| formula | symmetry | system | experiment | functional | remark | result |
|---|---|---|---|---|---|---|
| manganese thiochromite (MnCr2S4) | Fd-3m | point defect V_{Cr}⁰, periodic cell with 28 atoms | - | GGA-PBEsol | - | average outward breathing displacement of the defect's nearest neighbours 0.116 Å; maximum change in position of a host atom 0.137 Å |
| BaSrGa3Al | P3m1 | - | - | GGA-PBEsol | - | a 4.389 Å; unit cell dimension c 9.785 Å; mass density 4.690 g/cc; mean nearest-neighbour distance 2.857 Å; shortest nearest-neighbor distance 2.534 Å |
| Sr2HfZrO6 | I4/m | - | - | GGA-PBE | - | max. Γ phonon freq. (computed cell) 787.4 cm^-1 |
| (010) VSn2 surface | Fddd | thickness t = 4.7 Å | - | GGA-PBE | - | specific surface energy 0.88 J m-2 |
| NbSiC2 | P3m1 | point defect V_{C}⁰ (site 4 of 6), periodic cell with 48 atoms | - | GGA-PBEsol | - | average outward breathing displacement of the defect's nearest neighbours -0.248 Å; maximum change in position of a host atom 0.285 Å |
| PtAlGa | F-43m | - | - | r²SCAN | - | V/N 17.2 Å3/atom |
| (10-10) delta-Ni2Al3 surface | - | thickness t = 10.5 Å | - | GGA-PBE | - | specific surface energy 2.16 J m-2 |
| RuCuAl2 | P4/mmm | point defect Sn_{Al}, on 1 of 16 sublattice sites | - | GGA-PBEsol | - | energy of substitution 1.30 eV |
| In3GaAl2P2As4 | Pm | - | - | GGA-PBEsol | - | directionally averaged hole effective mass (harmonic mean) 0.112 m₀; mixing energy relative to Ga2AlPAs2 and In2AlPAs2 in the Pm structure 6.277 meV/atom |
| Ti3Al5 | Pmmm | point defect V_{Al}⁰ (site 3 of 4), periodic cell with 32 atoms | - | GGA-PBEsol | - | average outward breathing displacement of the defect's nearest neighbours -0.022 Å; maximum change in position of a host atom 0.075 Å |
| (110) rocksalt tin selenide surface | - | thickness t = 19.2 Å | - | GGA-PBEsol | - | specific surface energy 0.43 J m-2 |
| (010) HfTi2 surface | C2/m | thickness t = 9.2 Å | - | GGA-PBE | - | mean density of states in a window of roughly ±0.2 eV centred on E_F 1.194 states/eV per atom |
| ordered Mg0.5Zn0.5In0.5Al1.5O4 | Cm | - | - | GGA-PBE | - | conduction-band effective mass 0.31 m₀ |
| (010) ordered Zr0.5Ti0.5Si surface | Pmn21 | thickness t = 20.1 Å | - | PET-OMAD-S (machine-learned potential) | - | specific surface energy 2.45 J m-2 |
| 4H-Ag | P63/mmc | - | - | DFT-LDA | - | mean density of states in a window of roughly ±0.4 eV centred on E_F 0.278 states/eV per atom |
| W2MoS3O6 | Cmmm | - | - | PET-OMAD-S (machine-learned potential) | doubtful: the cell and its end members may not have kept one structure | mixing energy relative to W2MoO9 and W2MoS9 in the Cmmm structure 211.7 meV/atom |
| HfZrTiGeO8 | I-4 | neutral H interstitial, 24-atom cell, from the pure elements | - | MACE-MPA-0 (machine-learned potential) | - | formation energy 0.24 eV |
| orthorhombic NiGe | Pnma | (010) surface, 8.7 Å film | - | MACE-MPA-0 (machine-learned potential) | - | specific surface energy 1.33 J m-2 |
| ordered W0.5Mo0.5S0.5TeSe0.5 | Pmn21 | - | - | PET-OMAD-S+D3(BJ) (machine-learned potential) | - | VRH shear modulus G 40.49 GPa; E_VRH 102.2 GPa; max. Γ phonon freq. (computed cell) 406.4 cm^-1; mixing energy relative to WMoSSe3 and WMoSTe3 in the Pmn21 structure -19.04 meV/atom; Poisson's ratio (Voigt–Reuss–Hill average) 0.262 |
| LaCd4 | Fmmm | - | - | GGA-PBEsol | - | mean density of states in a window of roughly ±0.4 eV centred on E_F 0.672 states/eV per atom |
| CaCuP | P63/mmc | (11-20) surface, 6.1 Å film | - | SCAN | - | VBM depth below vacuum 4.27 eV |
| HfNbS4 | P-3m1 | point defect Li_{i}⁰, relative to the pure elements, supercell of 24 atoms | - | SevenNet-l3i5 (machine-learned potential) | doubtful: it includes the strain energy of another functional's geometry | formation energy -1.92 eV |
| TaNb2Al9 | Immm | - | - | MACE-MPA-0 (machine-learned potential) | - | V/N 15.4 Å3/atom |
| 2H-tungsten ditelluride | - | nanosheet, 1 ML | - | r2SCAN+rVV10 | - | conduction-band effective mass 0.30 m₀ |
| (100) Sr2ZrSnO6 surface | P4/mbm | thickness t = 5.8 Å | - | r²SCAN | - | specific surface energy 1.15 J m-2 |
| (10-10) NbMn surface | R-3m | thickness t = 3.4 Å | - | DFT-LDA | doubtful: it includes the strain energy of another functional's geometry | specific surface energy 2.53 J m-2 |
| CaCdGeP2 | P63mc | Au substituting for Cd, 1 in 6 | - | GGA-PBEsol | doubtful | cell spin magnetic moment 0.391 μ_B; largest local magnetic moment (spin contribution) 0.025 μ_B |
| (100) In3P2As surface | Imm2 | thickness t = 6.3 Å | - | HSE06@PBE | - | calculated band gap E_g 1.06 eV |
| gallium phosphide (GaP) | R-3m | (11-20) surface plane, thickness t = 7.8 Å | GaP (zincblende, F-43m): electron affinity 3.8 eV (298 K) | PBE+D3(BJ) | - | electron affinity χ 4.16 eV |
| 3R-molybdenum disulfide | - | nanosheet, 3 layers thick | - | DFT-LDA | - | calculated band gap E_g 0.91 eV |
| ordered Ta0.5Nb0.5P | P-6m2 | substitutional vanadium impurity at the Ta site, on 1 of 9 sublattice sites | - | GGA-PBE | - | energy of substitution 0.51 eV |
| cadmium chloride (CdCl2) | R-3m | nanosheet, 4 layers thick | - | DFT-LDA | - | VBM depth below vacuum 8.10 eV |